Simulation summary

amorphous SiO2 with 4.1 OH/nm², band of the O-H stretch of hydrogen-bonded OH bonded to Si (the lower in wavenumber of 2 such; one mode per cell) at the reacting site before the step O-H* + O-Hf(OH)3* → (O)2Hf(OH)2* + H2O (earlier: HfCl4 binds at O-H and loses Cl as HCl, then H2O replaces the grafted group's Cl with OH, releasing HCl (three times)), A_cell = 1.5 nm²; rev-vdW-DF2 (remark: not checked against measurements; one small patch, and a learned potential made the glass); absolute IR intensity A per cell (E-field perpendicular to the surface): 520 km/mol
otherwise H-covered Si(110), band of the bend of SiH bonded to three Si (2 modes per cell) at the reacting site before the step Cl* + H* → HCl(g) (at two top atoms that face each other across a trough (Ge-Cl and Ge-H)), 1.3 nm² cell; r2SCAN+rVV10 (remark: not checked against measurements); absolute IR intensity A per cell (E-field perpendicular to the surface): 1.4 km/mol
β-Si3N4(0001) with 6.0 NH2 and 6.0 NH per nm², band of the Si-N stretch of NH2 bonded to Si (2 modes per cell) at the reacting site after the step N-H* + SiPh(OMe)3 → N-SiPh(OMe)2* + MeOH, 1.5 nm² cell; rev-vdW-DF2 (remark: not checked against measurements; the product may have lower forms); absolute IR intensity A per cell (E-field perpendicular to the surface): 24 km/mol
bare Ru(0001), band of the C-H stretch of CH3 bonded to N (the higher in wavenumber of 2 such; 2 modes per cell) at the reacting site before the step NMe2* → NMe* + CH3* (earlier: NMe2 is adsorbed alone), 1.0 nm² cell; GGA-PBEsol (remark: not checked against measurements); absolute IR intensity A per cell (E-field perpendicular to the surface): 37 km/mol
amorphous InGaZnO4 with 6.9 OH/nm², band of the O-H stretch of hydrogen-bonded OH bonded to In and Zn (mixed with the O-H stretch of hydrogen-bonded OH bonded to two Zn; one mode per cell) at the reacting site before the step O-H* + O-SiH2(NEt2)* → (O)2SiH2* + HNEt2 (earlier: SiH2(NEt2)2 binds at O-H and loses NEt2 as HNEt2), A_cell = 1.2 nm²; r2SCAN+rVV10 (remark: not checked against measurements; one small patch, and a learned potential made the glass); absolute IR intensity A per cell (E-field perpendicular to the surface): 1.4 km/mol